HfTaB4 (P6/mmm), (11-20) surface, 6.2 Å film; r2SCAN; ⟨d<sub>NN</sub>⟩: 1.995 Å; film thickness (nucleus to nucleus): 4.829 Å; separation of the closest pair of atoms: 1.766 Å
Sc3RuCo2Sn3 (P-62m), (10-10) surface, 12.8 Å film; PBEsol; ⟨d<sub>NN</sub>⟩: 2.620 Å; film thickness (nucleus to nucleus): 10.92 Å; separation of the closest pair of atoms: 2.569 Å